Simulation summary

Q: What does GGA-PBEsol give for Rb₂CaF₄ (space group I4/mmm)?
A: The B_0 is 39 GPa.